[GFN1-xTB (tight binding)] Nb4 S3 Se3 in P1̄, superlattice, 2/2 stacking (remark: doubtful: the cells may differ in a second way, such as a distortion that only some of them made, so their differences needn't come from the stated change): density of states within about 0.4 eV of the Fermi level = 1.030 states/eV per atom
[TM] Ir1 Si2 in C2/m: density of states within about 0.4 eV of the Fermi level = 0.286 states/eV per atom
[PBEsol] La1 P2 Zr1 in R3̄m: density of states within about 0.4 eV of the Fermi level = 0.381 states/eV per atom
[LDA] Ge1 S2 Sc3 in Immm: density of states within about 0.4 eV of the Fermi level = 0.346 states/eV per atom
[PBEsol] B3 Co1 Ti1 in Cmcm: density of states within about 0.4 eV of the Fermi level = 0.297 states/eV per atom
[PBEsol+U] Br1 Ce2 Cl1 Se2 in P4̄m2, superlattice, 1/1 stacking: density of states within about 0.4 eV of the Fermi level = 0.927 states/eV per atom, spin polarisation near the Fermi level = 98.40 %, largest spin moment on one atom = 0.972 μB
[r2SCAN] Ge1 Ir1 in P6₃/mmc: density of states within about 0.4 eV of the Fermi level = 0.339 states/eV per atom
[PBEsol] Al1 Ga1 Te2 in P4/nmm, superlattice, 4/4 stacking: density of states within about 0.4 eV of the Fermi level = 0.417 states/eV per atom